rev-vdW-DF2 gives Sn$_3$GeO$_4$ in C2/m (at 4.5 gigapascals) a m$_e$* of 0.32 m_0.
AM05 gives GeSc2SeTe3 in Imm2 (remark: doubtful: the gap is so narrow that the bands may be inverted) a m$_e$* of 0.45 m_0.
DFT (PBEsol) gives MgCd$_2$ZnS$_4$ in R3m a m$_e$* of 0.16 m_0.
DFT (PBEsol) predicts that CdZnTe2 in Pmm2 (+1% biaxial strain in the (001) plane) has a m$_e$* of 0.06 m_0.
DFT (PBEsol) predicts that Na$_2$Li$_3$F$_5$ in I4/mmm has a m$_e$* of 0.78 m_0.
GLLB-SC predicts that GaAlP$_2$ in R3m (shear strain of +1.2% between the [0001] and [1$\bar{1}$00] directions) (remark: doubtful) has a m$_e$* of 0.29 m_0.
DFT (PBE) gives Cu$_3$TeS$_3$Cl in R3m a m$_e$* of 0.37 m_0.
r2SCAN+D3(BJ) gives trigonal selenium in P3$_2$21 (biaxially strained by +2.4% in the (0001) plane) a m$_e$* of 0.25 m_0.
DFT (PBEsol) gives B$_3$Sb$_2$As in Imm2 (+1.5% (001) biaxial strain, out-of-plane dimension fixed) a m$_e$* of 0.30 m_0.
DFT-LDA predicts that β-quartz silica (uniaxial [1$\bar{1}$00] strain of +0.75%) has a m$_e$* of 0.53 m_0. In experiments on SiO2 (amorphous), the electron mass is 0.5 m_e (film, tunnelling effective mass, thermally grown thin oxide, Fowler-Nordheim tunnelling).
DFT (PBE) predicts that Pb$_2$BiNbO$_6$ in Amm2 (biaxially strained by -1% in the (010) plane) (remark: doubtful) has a m$_e$* of 0.78 m_0.
PW91 gives Mg$_2$CdZnS$_4$ in P3m1 (in the unit cell of Mg$_2$CdZnSe$_4$) a m$_e$* of 0.19 m_0.
DFT (PBE) predicts that Zn$_2$In$_2$O$_5$ in P6$_3$/mmc has a m$_e$* of 0.13 m_0.
PBE+D3(BJ) predicts that Sn4Se5S3 in Cm (+3% uniaxial strain along [001]) (remark: doubtful) has a m$_e$* of 0.52 m_0.
GLLB-SC gives a 2D sheet of Ga3TeSeS (+1.5% in-plane biaxial strain) a m$_e$* of 0.21 m_0.
DFT (PBE) predicts that Sb$_2$AlGaN$_4$ in Pm has a m$_e$* of 0.85 m_0.
DFT (PBEsol) gives magnesium metagermanate (MgGeO$_3$) in Cm (uniaxial [100] strain of -0.5%) a m$_e$* of 0.23 m_0.
r2SCAN meta-GGA gives AlTaO4 in I-4m2 (remark: doubtful) a m$_e$* of 0.59 m_0.
GFN1-xTB (tight binding) gives B3N2P in Imm2 (+1.6% uniaxial strain along [100], other dimensions held) a m$_e$* of 0.66 m_0.
DFT (PBEsol) gives Zn$_2$SeTe in P3m1 a m$_e$* of 0.09 m_0.
SCAN predicts that yttrium borate (YBO$_3$) in Pm$\bar{3}$m has a m$_e$* of 0.47 m_0.
DFT (PBE) predicts that YSc2AlN4 in P1 (P1 order with 58% unlike pairs) has a m$_e$* of 0.28 m_0.
r2SCAN meta-GGA predicts that In$_3$GaP$_4$ in Cm (biaxially strained by -0.75% in the (001) plane) has a m$_e$* of 0.09 m_0.
PBE+D3(BJ) predicts that In$_2$Ga$_2$SSe$_3$ in P3m1 (-3% (0001) biaxial strain, out-of-plane dimension fixed) has a m$_e$* of 0.13 m_0.